Compound  Symmetry  Theory  Volume scaling exponent of the magnetic moment  Bulk modulus of elasticity [GPa]
Mn3Se2S2  P-1  DFT (r2SCAN)  0.28  45.8
Zr2Mn3Al  P63/mmc  DFT (r2SCAN)  1.21  88.3